DFT results

SrAg2GeSi (space group I4mm) / PET-OMat-S (machine-learned potential) / V/N: 21.3 Å³ per atom